Computed values

Calculations on a free-standing (001) film of 6 cation layers cut from tetragonal (P42/nmc) Hf0.5Zr0.5O2 (indexed on a 3.6 × 3.6 × 5.2 Å cell, Hf and Zr in alternate planes, with 2 HCl taken up on each face per 26 Å² cell) with r²SCAN+rVV10 (remark: not checked against measurements) yield a mean bond length of Cl bound to 1 cation (at the surface) of 2.49 Å, a mean Bader charge of Cl bound to 1 cation (at the surface) of -0.66 e, a mean bond length of O bound to 4 cations (at the surface) of 2.21 Å, a mean Bader charge of O bound to 4 cations (at the surface) of -1.33 e, a mean bond length of OH bound to 2 cations (at the surface) of 2.08 Å and a mean Bader charge of OH bound to 2 cations (at the surface) of -0.65 e.